Simulation summary

At the PBEsol on HSE06 geometries level, a substitutional lanthanum impurity at the hafnium site adjacent to a substitutional gallium impurity at the hafnium site in HfZrO4 (space group Pc) (polar orthorhombic phase, Hf and Zr in alternate (001) planes, charge -1, spin 1/2, about C1 symmetry, nucleus: Zr with 7 O at 2.05 to 2.32 Å, 2.15 Å from the atom with the most spin) (remark: this charge is never the stable one; the isotropic part is numerically unsure by about 3 MHz; the isotropic part lacks core polarization) shows an isotropic component of the ⁹¹Zr hyperfine tensor of -5.53 MHz.
At the r²SCAN level, a silicon antisite on the carbon site adjacent to a substitutional aluminum impurity at the silicon site in 4H-SiC (space group P63mc) (on the quasi-cubic site of C and the quasi-cubic site of Si, net spin 1 μB at charge 0 and 0 μB at charge -1) (remark: the pair isn't bound at some charges; such energies were too low in their lab check) shows a vertical emission energy for recombination of a conduction band electron with the defect in charge state 0 of 1.09 eV, a vertical photoionisation energy for electron release from charge state -1 of 1.88 eV, a vertical emission energy for radiative hole capture at charge state -1 of 0.73 eV and a vertical photoionization energy for hole emission from charge state 0 of 1.52 eV.
According to LAK on r2SCAN geometries, a Ga atom (bonded to 4 O; 3.43 Å from the defect) at an O vacancy (charge +2; the missing O was bonded to 1 In, 1 Ga and 1 Zn; nearest metals In at 2.3 Å, Zn at 2.7 Å, Zn at 2.7 Å, Ga at 3.2 Å and Ga at 3.4 Å) in amorphous oxide with a metal composition of In:Ga:Zn = 4:2:3 (remark: such values missed their lab check; a learned potential made the glass; includes a lasting rearrangement of the glass) has a ⁷¹Ga QCC (C_Q) of 19.4 MHz.
At the RPBE//rev-vdW-DF2 level, the reaction Ru(cyclo[CH2CHCHCHCHCH])* → Ru* + cyclo[CH2CHCHCHCHCH]* on Ru(10-15) precovered with 11.8 O per nm² (1.35 nm² cell) (remark: the layer rearranges into a higher form than its reference, and a lower one may exist; the barrier may be too high, as the path starts above the reactants' lowest state; the search may have missed a lower arrangement of the layer; a lower path may have been missed; only an estimate, as no saddle converged) shows a barrier height from the adsorbed reactant to the transition state of 1.43 eV.
According to RPBE, RhAl (space group Pm-3m) (in tension along [111], other stresses relaxed) has a true stress σ at a tensile strain of 15% of 17.9 GPa.
At the r2SCAN+rVV10 level, the reaction H2(g) + F* → H* + HF(g) (exchange with a surface group; the two bonds swap partners) at a surface Ge atom on fluorine-terminated Ge(001)-2×1 surface (2.56 nm² cell) shows a difference in zero-point energy between the transition state and the adsorbed state of 0.00 eV, a ZPE(TS) − ZPE(separated reactants) of 0.08 eV, a ZPE shift of the initial-state adsorption energy (before reaction) of 0.08 eV and a zero-point correction to ΔE_rxn, from the separated reactants to the separated products of 0.12 eV.
At the rev-vdW-DF2 with HSE06 band edges level, interstitial Ta in GaAl3P4 (space group P-43m) (an ordered alloy, with the pure elements as reservoirs) (remark: a lower state may be missing; not checked against measurements) shows an E_form (E_F at midgap) of 3.57 eV and a favoured charge state with the Fermi energy at the middle of the band gap of 1 e.
According to TASK, C_N near the Si3N4/GaN heterointerface on the polar faces (6.0 Å into the GaN from interface 2, the N face, (000-1), of GaN against Si3N4) (remark: one site in one model; shallow levels aren't counted) has a stable charge from the valence band maximum to the conduction band minimum of GaN of -1 e.
At the DD-PBE0 on HSE06 geometries level, a substitutional titanium impurity at the zirconium site adjacent to a substitutional magnesium impurity at the zirconium site in m-ZrO2 (charge -1, spin 1/2, about C1 symmetry, nucleus: Zr with 7 O at 2.03 to 2.26 Å, 2.21 Å from the atom with the most spin) (remark: this charge is never the stable one; the isotropic part is numerically unsure by about 3 MHz; the isotropic part lacks core polarization) shows an isotropic component of the ⁹¹Zr hyperfine tensor of 10.5 MHz.
At the one-shot HSE06 on r2SCAN+rVV10 orbitals and geometries level, a free-standing (001) film of 10 cation layers cut from rutile (P42/mnm) TiO2 (2×2 cell, with 3 × (O added as a peroxide) on each face per 84 Å² cell) (remark: not checked against measurements) shows a surface energy per unit area (mean of both faces, relative to the crystal and free O2 at 0 K) of 1.60 J m⁻², an energy of the peroxide-bearing film minus that of the bare film and the O2 consumed, per added O of 0.491 eV and a change in ionization potential relative to the bare film (from the bulk VBM, averaged over both surfaces) of 1.10 eV.
According to transition-state theory with Eckart tunneling on ωB97M-V//ωB97X-D3(BJ), the ligand exchange Rh(hfac)(CO)2 + Al(CH3)2Cl → RhCl(CO)2 + Al(hfac)(CH3)2 in the gas phase (hfac: hexafluoroacetylacetonate) (remark: not checked against measurements; overstated, as the saddle lies below the reactants) has a log₁₀ of the rate coefficient in cm³ molecule⁻¹ s⁻¹ at 100 °C in the high-pressure limit of -10.0, a log₁₀ of the rate coefficient in cm³ molecule⁻¹ s⁻¹ at 200 °C in the high-pressure limit of -10.9, a log₁₀ of the rate coefficient in cm³ molecule⁻¹ s⁻¹ at 300 °C in the high-pressure limit of -11.7 and a log₁₀ of the rate coefficient in cm³ molecule⁻¹ s⁻¹ at 400 °C in the high-pressure limit of -12.3.
According to ωB97X-D3(BJ), the product complex for the gas-phase ligand-exchange reaction IrH2F4 + AlH3 → IrH3F3 + AlH2F (doublet) has an Al–F separation for the bond created by the reaction of 1.66 Å and an Al–F Mayer BO (bond made in the reaction) of 1.09.
According to harmonic transition-state theory on rev-vdW-DF2, the SiH3CH3* → SiH2CH3* + H* step on a CoSi(100) slab with Co/Si termination and 1.3 iPr-amd per nm² already adsorbed (1.56 nm² cell, iPr-amd: N,N'-diisopropylacetamidinate) (remark: this method missed its lab check on clean surfaces' barriers) has a common logarithm of the rate constant of the back reaction in s⁻¹ per site, at 300 °C and unit coverages of 7.7 and a log10 of the probability of reaction per impinging gas molecule at 300 °C, provided the layer does not block it of 0.0.
At the transition-state theory on r2SCAN+rVV10 level, the reaction Ge-S + NH3 → Ge-NH2 + H-S of one molecule with one Ge-S bond in GeS2 (amorphous) (at one 2.22 Å bond picked as typical, with the attacked Ge bonded to 4 S, and the leaving S to 2 Ge at an angle of 100° to the bond) (remark: not checked against measurements; a learned potential made the glass; other bonds change too; may be several orders of magnitude too high; the highest of 2 saddles; includes the molecule's move from another atom, where it may react more easily; no tunnelling or back reaction) shows a log₁₀ of the elementary-step rate constant in s⁻¹ once the molecule has reached the bond, at 25 °C of -7.2.
At the HSE06 ΔSCF on r2SCAN+rVV10 geometries level, a Cl atom (in Cl3HMoO2; bonded to Mo) of the adsorbed product of the step O-MoCl4* + H2O2 → O-MoCl3(OOH)* + HCl (earlier: MoCl5 binds at O-H and loses Cl as HCl) on low-cristobalite SiO2 (101) facet terminated by single silanols at 4.9/nm² (coverage 0.61 per nm²) (remark: its lab check passed, but had no case like this; the product may have lower forms) shows an E_B(Cl 2p3/2) (adsorbate-free surface E_vac = 0, calibrated to one experimental line) of 205.01 eV.
According to r2SCAN+rVV10//rev-vdW-DF2, the reaction SiC(CH3)(NCH3)2* → Me-amd* + Si* on Co(0001) (Me-amd: N,N'-dimethylacetamidinate) (remark: the same calculation in rev-vdW-DF2 missed its lab check; no saddle was found on the path) has a barrier along the proposed path, relative to the adsorbed reactant of 0.00 eV.